crystal	symmetry	system	functional	remark	result
La4O	R-3m	S incorporated on the O sublattice, sublattice concentration 1/7	PBEsol	-	ΔE_sub 2.01 eV
Rb2MnI6(1 1 1) surface	Fm-3m	12.8-Å-thick slab	mTASK	-	net magnetization 0.33 Bohr magnetons per atom
TlCO2H	-	(001) film, about 9 Å thick, with S for the outermost O	MS0	-	calculated E_g (direct) 2.647 eV
Co5Ni3Cu2	Pm	neutral Ni vacancy (next to 4 Co, 2 Cu and 6 Ni), supercell size: 40 atoms	r²SCAN	-	mean radial displacement of the defect's first coordination shell (positive outward) -0.022 Å; maximum host-atom displacement 0.038 Å
HfZr2CN2	I4/mmm	(100) surface, 9.7 Å film	PBEsol	-	electronic density of states near the Fermi level (within about 0.2 eV) 0.384 states/eV per atom
Ca2Ir4ZnGa3	P-4m2	neutral Ga vacancy (4-fold site), 30 atoms per supercell, pure elements as reference	HSE06	doubtful: it includes the strain energy of another functional's geometry	formation energy E_f 3.26 eV
SrCa2N2(11-20) surface	P-3m1	9.8-Å-thick slab	PBEsol	-	ionization energy 2.83 eV
Sc2Zr2N3	C2/m	(001) surface, 10.9 Å film	SOGGA	-	E_vac − E_F 3.38 eV
Cs2MgBr4(1 0 0) surface	I4/mmm	8.0-Å-thick slab	r2SCAN+SOC	doubtful: it includes the strain energy of another functional's geometry	surface energy γ 0.19 J/m²
Li2VGeO5	P4/nmm	-	optB88-vdW	-	maximum site-projected spin moment 0.963 μB
Ga7P3As4	Imm2	-	HSE06	-	calculated largest spacing between adjacent energy levels near the Fermi level 1.897 eV; calculated highest occupied to lowest unoccupied eigenvalue gap 1.897 eV
Sc6PtSn2	P31m	neutral Sc vacancy (13-fold site), supercell size: 27 atoms	PBEsol	-	electronic density of states near the Fermi level (within about 0.4 eV) 1.209 states/eV per atom